Simulation summary

[r2SCAN meta-GGA] Fe3Co3Ge2 (Pmmm): mean energy for a set of vacant lattice sites = 0.65 eV
[r2SCAN meta-GGA] Ga2AsS (P4/mmm): shear modulus μ = 54 GPa, Young's modulus E = 135 GPa